formula	case	functional	remark	result
slab model of the orthorhombic Pca21 HfO2 (100) surface (free-standing, 8 cation layers)	polar axis [001], H2O-covered surfaces (2 H2O/25 Å² each)	r²SCAN+rVV10	not checked against measurements	average bond length in cation layer 1 from the surface (averaged over both surfaces) 2.126 Å; average bond length in cation layer 2 from the surface (averaged over both surfaces) 2.128 Å; average bond length in cation layer 3 from the surface (averaged over both surfaces) 2.130 Å; average bond length in cation layer 4 from the surface (averaged over both surfaces) 2.130 Å
slab model of the orthorhombic Pca21 Hf0.5Zr0.5O2 (100) surface (free-standing, 3 cation layers)	adsorbate-free, polar axis c, Hf and Zr ordered in alternate layers, +/− faces defined by the as-cleaved polarization	r²SCAN+rVV10	not checked against measurements; the film left that phase as it relaxed, and what it became depends on the search	average bond distance in metal layer 1 counting from the positively polarised surface 2.038 Å; average bond distance in metal layer 2 counting from the positively polarised surface 2.078 Å; average bond distance in metal layer 3 counting from the positively polarised surface 2.038 Å
a free-standing (100) film of 8 cation layers cut from tetragonal (P42/nmc) ZrO2	indexed on a 3.6 × 3.6 × 5.2 Å cell, with 1 × (O replaced by 2 F) on each face per 37 Å² cell	r²SCAN+rVV10	not checked against measurements; it may have no barrier to the lower form; only metastable	average bond length in cation layer 1 from the surface (averaged over both surfaces) 2.083 Å; average bond length in cation layer 2 from the surface (averaged over both surfaces) 2.163 Å; average bond length in cation layer 3 from the surface (averaged over both surfaces) 2.147 Å; average bond length in cation layer 4 from the surface (averaged over both surfaces) 2.154 Å